DFT results

bond-breaking step HCOOH* → HCOO* + H* on oxygen-precovered molybdenum (110), 6.2 O nm⁻², simulation cell of 1.12 nm² in the surface plane
functional: harmonic transition-state theory on RPBE//rev-vdW-DF2
remark: the barrier may be too high, as the path starts above the reactants' lowest state
log10 k$_b$ (s⁻¹ per site, unit coverages) at 300 °C: 2.3

substitutional In on an Hf site near the amorphous HfO$_2$/amorphous InGaZn$_4$O$_7$ interface, distance to interface 2 = 0.6 Å, in a-HfO$_2$, O coordination number 7
functional: HSE06
remark: one site in one model; involves a charge at which the stack's own anions bond to each other; not converged with the cell's size; this method missed its lab check
U_eff (q = 0): -1.01 eV

h-boron nitride, B-on-N antisite adjacent to a N monovacancy, at the measured lattice, charge 0, spin 1/2, about Cs symmetry, nucleus: B with 1 N at 1.49 Å and 1 B at 1.63 Å, 1.63 Å from the atom with the most spin
functional: HSE06
remark: in a test radical the isotropic part was over 25% off the all-electron value
a$_{iso}$(¹¹B): 11.5 MHz
axial part b of the boron-11 hyperfine tensor (where A∥ = a + 2b): 12.3 MHz

Si-Si bond cleavage in Si(SiH$_3$)F$_2$-SiH$_3$ (a cluster model of silicon) by OH⁻ in aqueous solution, with 2 extra explicit water molecules and 1 M etchant, via an associative route
functional: ωB97M-V/C-PCM//B3LYP-D4
remark: this method missed its lab check
ΔG(separated reactants → reactant complex) at 25 °C: 40.5 kJ mol⁻¹
ΔG of the first intermediate (adduct) vs. separated reactants at 25 °C: -77.8 kJ mol⁻¹
free energy of the second transition state (Si–Si bond breaking) with respect to the isolated reactants at 25 °C: -38.5 kJ mol⁻¹
ΔG(separated reactants → Int2) at 25 °C, with the bond cleaved and a new substituent on the central atom: -50.2 kJ mol⁻¹
ΔG(separated reactants → H-transfer TS3) at 25 °C: -45.0 kJ mol⁻¹
relative free energy of the product complex (PC) at 25 °C, with the sum of the isolated reactants set to zero: -191.9 kJ mol⁻¹

diamond cubic silicon [#227], substitutional Al adjacent to substitutional Se, total magnetic moment 0 μB for q = +1 and 1 μB for q = 0
functional: DD-r2SCAN
ΔQ (+1/0): 0.95 amu^½ Å
maximum ionic displacement between the +1 and 0 charge states: 0.08 angstrom

InGaZnO$_4$ with an amorphous structure, reaction In-O + H2 → In-H + H-O of one molecule with one In-O bond, at one 2.09 Å bond chosen for a low-lying TS, where the attacked In has 5 O neighbors and the leaving O has 1 Zn and 2 In, at 93° and 132° to the bond
functional: r2SCAN on r2SCAN+rVV10 geometries
remark: not checked against measurements; a learned potential made the glass; other bonds change too; the search is unsure in glasses with a metal; includes a lasting rearrangement of the glass
energy of the pre-reaction complex relative to the gas-phase molecule and the bare glass: 0.47 eV

glassy Ga$_2$O$_3$, Ga atom (bonded to 4 O; 3.31 Å from the defect) at an O vacancy (charge +2; the missing O was bonded to 3 Ga; nearest metals Ga at 2.3 Å, Ga at 2.3 Å, Ga at 2.5 Å, Ga at 3.1 Å and Ga at 3.1 Å)
functional: r²SCAN
remark: such values missed their lab check; a learned potential made the glass
⁷¹Ga C_Q: 28.9 MHz
quadrupole asymmetry parameter η: 0.67

hydroxylated α-Al$_2$O$_3$(0001) (15.3 bridging OH/nm²), band of the bend of OH bonded to two Al and Hf (the higher in wavenumber of 2 such; 2 modes per cell) at the reacting site before the step O-H* + O-Hf(OH)3* → (O)2Hf(OH)2* + H2O (earlier: HfCl4 binds at O-H and loses Cl as HCl, then H2O replaces the grafted group's Cl with OH, releasing HCl (three times)), lateral cell size 1.4 nm²
functional: rev-vdW-DF2
remark: such values missed their lab check in r2SCAN+rVV10
mean harmonic wavenumber weighted by IR intensity: 1075 cm⁻¹

6-cation-layer rutile (P42/mnm) TiO$_2$(110) slab in vacuum, (2×1) surface supercell, unpassivated, 1 Al_Ti + 1 F_O per 38 Å², dopants in the subsurface (second) cation layer
functional: r2SCAN+rVV10
remark: not checked against measurements
minimum Al–F distance: 4.12 angstrom
average bond vector change in regions remote from the dopants: 0.02 angstrom

clean m-HfO$_2$(001), surface O atom (bonded to 2 Hf, and to Al of the adsorbate; 0.1 Å above the adsorbate-free surface's top heavy atom) beside reacted AlCl3 (split into AlCl2 (on Hf and O) and Cl (on Hf)), coverage 0.95 × 10¹⁴ cm⁻²
functional: HSE06 ΔSCF on r2SCAN+rVV10 geometries
remark: its lab check passed, but had no case like this; the surface is metastable, as it has a lower form; other products may be lower
O 1s binding energy (referenced to the vacuum level of the adsorbate-free surface, calibrated to one measured line): 536.19 eV
O 1s chemical shift referenced to the substrate's own O 1s line: 0.14 eV

reconstructed, initially clean β-Si$_3$N$_4$(0001) surface with 12.0 adsorbed H atoms per nm², lateral cell area of 1.50 nm²
functional: r2SCAN+rVV10
remark: a rebuilt layer, which a real surface needn't reach; from a provisional projection
baseline mean ICOHP per surviving N–Si back bond, prior to modification, surface N that goes on to bond 1 added H: -8.06 eV
average N-Si back-bond ICOHP after surface modification (unbroken bonds, surface N with 1 added H): -8.35 eV

surface reaction RuCl₂(CO)₃(ads) + H(ads) → RuCl(CO)₃(ads) + HCl(ads) on Al/Ru-terminated RuAl(110)
functional: optB88-vdW//rev-vdW-DF2
remark: this method puts whole depositions too far uphill
reaction energy at infinite separation of the adsorbed species: 0.93 eV